Calculated properties

r2SCAN+rVV10 run on ordered Ag2Te0.5Se2.5 (P1) finished: mean atomic volume = 23.6 Å³/atom
DFT-r2SCAN run on AlB2-type GdB2 finished: net magnetic moment μ = 2.47 μB per atom
DFT-r2SCAN run on Be5Sc (30-31) (P6/mmm) finished: specific surface energy = 2.45 J/m2
r2SCAN+rVV10, against HSE06's band edges run on Cd2HgSe3 (Cc), Li_Cd finished: E_C − E_D = 0.88 eV, acceptor energy level E_A measured from the top of the valence band = 0.05 eV, deepest defect level measured from the nearest band edge = 0.05 eV
r2SCAN+rVV10 run on ZrGe2O6 (P-31m) finished: modulus of rigidity (G) = 127 GPa, Young's modulus E = 324 GPa
DFT-r2SCAN run on AuBe8Cd15O24 (P1) finished: net magnetic moment μ = 0.00 μB per atom
DFT-r2SCAN run on Ba3NbO6 (P1), (101) surface (remark: perhaps lowered by a distortion) finished: specific surface energy = 0.54 J/m2
DFT-r2SCAN run on CrGaO3 (R-3) finished: formation enthalpy = -2.24 eV/atom